First-principles data

Q: What does DFT (LDA) give for TiAg2Li2Se4 (space group C222) (remark: doubtful: it includes the strain energy of another functional's geometry)?
A: The enthalpy of formation is -0.66 eV/atom.

Q: What does SevenNet-l3i5 (machine-learned potential) give for Ni2ZrSi2 (space group I4/mmm) (-1.2% (001) biaxial strain)?
A: The lowest zone-center optical phonon frequency (negative if imaginary) is 142.2 cm^-1.